Simulation summary

## hydroxylated (0001) surface of hexagonal La2O3 with 10.0 OH groups per nm², surface O atom (bonded to 3 La, and to Hf of the adsorbate; 0.7 Å below the adsorbate-free surface's top heavy atom) beside intact adsorbed HfCl4, coverage 0.83 per nm²
r2SCAN on r2SCAN+rVV10 geometries results
remark: one of several forms of this termination; the surface is metastable, as it has a lower form; a bond of the surface opens; a little less sure, as it converged slowly
Q_Bader of O (final state, incl. core-hole charge): -0.81 e

## pristine monoclinic ZrO2(-111), surface O atom (bonded to 2 Zr, and to Zr of the adsorbate; 0.1 Å above the adsorbate-free surface's top heavy atom) beside intact adsorbed Zr(NMe2)4, coverage 0.75 per nm²
r2SCAN on r2SCAN+rVV10 geometries results
remark: at best metastable, as a reacted form is lower
O Bader charge (ground state): -1.31 e
Q_Bader of O (final state, incl. core-hole charge): -0.81 e

## α-cristobalite SiO2(101) surface with 4.9 single silanol groups per nm², O atom (in Cl3HMoO2; bonded to H, O and Mo; donating an H bond to O) of the adsorbed product of the step O-MoCl4* + H2O2 → O-MoCl3(OOH)* + HCl (earlier: MoCl5 binds at O-H and loses Cl as HCl), coverage 0.61 per nm²
r2SCAN on r2SCAN+rVV10 geometries results
remark: the product may have lower forms
O Bader charge (ground state): -0.64 e

## α-alumina, hafnium-magnesium pair (Hf_Al–Mg_Al), charge 0
DFT (r2SCAN) results
Bader charge of one O atom 1.4 Å from the defect center: -1.55 e
Bader charge of one O atom 1.5 Å from the defect center: -1.51 e
Bader charge of one O atom 2.3 Å from the defect center: -1.66 e
Bader charge of one O atom 2.4 Å from the defect center: -1.59 e
Bader charge of one O atom 2.5 Å from the defect center: -1.65 e
Bader charge of one O atom 2.6 Å from the defect center: -1.54 e